[GGA-PBEsol] Ba2CaB2Se5S (P1): cell volume per atom = 25.9 Å³ per atom
[MACE-MPA-0 (machine-learned potential)] AlInAsSb (Pmm2): cell volume per atom = 29.2 Å³ per atom
[LDA] Ga2RuHf3 (P4/mmm): cell volume per atom = 16.9 Å³ per atom
[vdW-DF2] indium monoselenide (C2/m), uniaxial [001] strain of -4.5%: cell volume per atom = 31.6 Å³ per atom